Calculated properties

Crystal & Space group & System & Functional & Remark & Surface energy σ [J/m^2] \\
\hline
Mn3Al(331) surface & #225 & - & r²SCAN & perhaps lowered by a distortion & 1.70 \\
Bi4MgO8(1-10) surface & #2 & - & r²SCAN & perhaps lowered by a distortion & 0.41 \\
CuGa2Te4(101) surface & #82 & - & r²SCAN & - & 0.31 \\
Ca2In(112) surface & #62 & - & r²SCAN+rVV10 & - & 0.80 \\
Dy2Ni2Cu(112) surface & #71 & nonmagnetic calculation & r²SCAN & - & 1.37 \\
Sr2Sn & Pnma & (111) surface & r²SCAN & - & 0.60 \\
CoMn2O4 (cobalt manganite) & #141 & (001) face & r²SCAN+U & - & 1.01 \\
Zr3Cd3O(111) surface & #227 & - & r²SCAN & - & 1.19 \\
Mg3CdZn12S16 & I-43m & (211) surface & r²SCAN & - & 0.89 \\
Ir32PtIn15B32(110) surface & #12 & - & r²SCAN & - & 1.40 \\
L21 Ni2ZrGa(331) surface & - & nonmagnetic calculation & r²SCAN+rVV10 & - & 2.16 \\
Ag2SnTe2S(010) surface & #9 & - & r²SCAN & - & 0.27 \\
huntite-type YGa3(BO3)4 & R32 & (31-42) surface & r²SCAN & - & 1.25 \\
Zr4GaN2(10-15) surface & #194 & - & r²SCAN & - & 1.84 \\
γ-Ba4Ta2O9(0001) surface & #176 & - & r²SCAN & - & 0.68 \\
Zr3CuN & Cmcm & (001) surface & r²SCAN & - & 2.10 \\
HfZr2Ge2 & P4/mbm & (310) surface & r²SCAN+rVV10 & - & 2.20 \\
Zr2PtSi2(20-1) surface & #12 & - & r²SCAN & - & 1.88 \\
Hf3Al(10-10) surface & #194 & - & r²SCAN & - & 2.11 \\
Fe4CoAl2(10-14) surface & #166 & - & r²SCAN & - & 2.36 \\
Ti2NbZn & Fm-3m & (111) surface & r²SCAN & - & 2.00 \\
Rb2NaFeF6(311) surface & #225 & - & r²SCAN+U & - & 0.53 \\
Pd2Ge(112) surface & #139 & - & r²SCAN & - & 1.10 \\
Hg4TeSe3(230) surface & #31 & - & r²SCAN+rVV10 & perhaps lowered by a distortion & 0.23 \\